Simulation summary

compound	space group	functional	result
AgZn2InTe4	I-42m	r2SCAN+rVV10	bulk elastic modulus 48 GPa
Cs2PbCl6	Fm-3m	GW (G0W0 from HSE06)	calculated VBM–CBM gap 3.8 eV